Calculated properties

## Ca2SnO4(010) with a CsCl(110) overlayer
r2SCAN+rVV10 results
ideal work of separation: 0.960 J/m2
shortest nearest-neighbour distance across the interface: 2.77 Å
dipole potential step across the interface: -0.488 eV

## BeO(11-20) with a NiS(10-11) overlayer
r2SCAN+rVV10 results
remark: this method failed a lab check: work of separation
ideal work of separation: 0.323 J/m2

## Fm-3m NiSi2(111) on I-42d SiO2(101)
r2SCAN+rVV10 results
remark: this method failed a lab check: work of separation
ideal work of separation: 0.821 J/m2

## Fm-3m NiO(100) on P63/mmc CuAlO2(10-10)
r2SCAN+rVV10 results
ideal work of separation: 0.931 J/m2
shortest nearest-neighbour distance across the interface: 2.20 Å
dipole potential step across the interface: 0.386 eV